AgP₈I (P1̄) | r²SCAN | net spin moment 0.00 Bohr magnetons per atom
Hg₂GeF₆ (R3m) | r²SCAN | ρ 5.47 g cm⁻³ | decomposition energy ΔEd (compound minus competing phases) 72 meV atom⁻¹ | cohesion energy 3.16 eV atom⁻¹